Simulation summary

Hf on Si's site near the interface of pseudomorphic Si0.75Ge0.25 on Si(001), 2.1 Å into the Si0.75Ge0.25 from interface 1, at a site bonded to 4 Si | r2SCAN meta-GGA (remark: one site in one model; shallow levels aren't counted) | stable charge state across the Si₀.₇₅Ge₀.₂₅ band gap 0.00 e